We ran hybrid DFT (HSE06) on the TaNi₆Cu₅ (001) surface in P2/m (18.4 Å film) (remark: doubtful: it includes the strain energy of another functional's geometry) and found that its surface energy γ is 1.56 J m⁻². When GaAl₂In₂BP₆ in Cm is calculated with PET-MAD-S 1.6+D3(BJ) (machine-learned potential), the Voigt–Reuss–Hill shear modulus is 47.01 GPa, the Hill Young's modulus E_H is 119.0 GPa, the max. Γ phonon freq. (computed cell) is 657.1 cm⁻¹, the Poisson's ratio (Voigt–Reuss–Hill average) is 0.266, the hardness (Vickers, empirical estimate) is 7.098 GPa and the polycrystalline longitudinal sound velocity is 6.245 km s⁻¹. When a neutral tantalum-on-cobalt antisite (Ta_Co) (site 2 of 2) in TaCo₆Al in P-6m2 (24-atom cell, from the pure elements) is calculated with N12 (remark: doubtful: it includes the strain energy of another functional's geometry), the ΔE_f is -0.06 eV. We ran HISS on the Sc₆MnAs₂ (10-10) surface in P-62m (18.7 Å film) and found that its N(E) within ~0.2 eV of E_F is 0.469 states/eV per atom. When a neutral oxygen interstitial (Oᵢ) in Na₂ZrF₆ in P-31m (27-atom cell, from the pure elements) is calculated with DFT-PBEsol, the ΔE_f is 2.65 eV. We ran MACE-MPA-0 (machine-learned potential) on the (11-20) surface of Ba2MgSn6 in P-3m1 (6.9 Å film) and found that its surface energy γ is 0.43 J m⁻². We ran DFT (r2SCAN) on the (110) surface of NiAlP in F-43m (15.4 Å film) and found that its N(E) within ~0.2 eV of E_F is 0.182 states/eV per atom. When an aluminum-for-silicon substitution (Al_Si) in FeSi₂ in P4/mmm (1 in 36) is calculated with r2SCAN+rVV10+SOC, the N(E) within ~0.4 eV of E_F is 0.341 states/eV per atom. When a mercury-for-indium substitution (Hg_In) (4-fold site) in MgMnIn₄S₈ in R3m (1 in 8) is calculated with HISS (remark: not the ground state), the N(E) within ~0.4 eV of E_F is 0.088 states/eV per atom, the spin polarization around the Fermi energy is 99.92 %, the net spin magnetisation per cell is 9 μ_B and the largest single-site spin moment (m_max) is 4.599 μ_B. We ran HISS on a lithium-for-germanium substitution (Li_Ge) in GeSe₂ in I-42d (1 in 10) and found that its computed maximum bandgap in the neighbourhood of the Fermi energy is 1.613 eV, its computed electronic gap between occupied and empty levels is 0.000 eV, its net spin magnetisation per cell is 3 μ_B and its largest single-site spin moment (m_max) is 0.384 μ_B. Measurements on undoped GeSe2 (amorphous) find an optical gap of 2.1 eV (298 K). We ran hybrid DFT (HSE06) on Zn substituting for Ga (site 1 of 4) in Ga2AlAsSb2 in Pm (1 in 8) and found that its ΔE_sub is 0.76 eV. We ran SOGGA on an arsenic-for-silicon substitution (As_Si) (3-fold site) in ZrPtSi₂ in Cmcm (1 in 36) (remark: doubtful: it includes the strain energy of another functional's geometry) and found that its ΔE_sub is 0.96 eV. When Sc₂HfCu in P4/mmm is calculated with DFT-PBEsol (remark: without LO-TO splitting), the highest Γ-point phonon frequency is 200 cm⁻¹. When a neutral nitrogen-site vacancy (V_N) in Sr₂NiAuN in P4/mmm (30-atom cell) is calculated with DFT (r2SCAN), the N(E) within ~0.4 eV of E_F is 0.518 states/eV per atom. When a gold-for-silver substitution (Au_Ag) in LaAg₃Al₂ in P6/mmm (5.56% Au) is calculated with DFT (r2SCAN), the N(E) within ~0.4 eV of E_F is 0.528 states/eV per atom. We ran OFR2 on Co9Se8 in I4/mmm and found that its N(E) within ~0.4 eV of E_F is 0.539 states/eV per atom.